[hybrid DFT (HSE06)] tetragonal CsLiCdTe₂(100) surface [I4̄m2, #119], film thickness 6.9 Å: electron affinity = 2.74 eV
[DFT-PBEsol] orthorhombic SnHg₃Se₄(010) surface [Pmn2₁, #31], film thickness 15.0 Å: electron affinity = 4.00 eV